Simulation summary

a single N2 molecule on a free-standing h-BN monolayer containing a ten-atom hole of two fused rings, with one H on each of its 8 rim atoms (the relaxed defect's two sides differ, and one is called the upper, in its physisorption well on the upper side on the way in) was studied in r2SCAN+rVV10, where its N-N bond length in the molecule equals 1.099 Å, its largest displacement of an atom of the sheet equals 0.24 Å and its net spin moment equals 0.00 μB.